1. Ga2Al3Sb5 [Cm], neutral Sb vacancy (site 4 of 5), 30-atom cell, from the pure elements: r²SCAN (remark: doubtful: it includes the strain energy of another functional's geometry) formation energy 4.00 eV
2. spinel zinc gallium oxide, point defect Cu_Zn, substituted fraction x = 1/4: PBEsol calculated widest gap near the Fermi level 1.421 eV, calculated gap between filled and empty levels 0.000 eV
3. SnO2 (tin(IV) oxide), nanosheet: PBE ionization energy 8.33 eV
4. HfTa2C3 [P-3m1]: PW91 density of states within about 0.4 eV of the Fermi level 0.287 states/eV per atom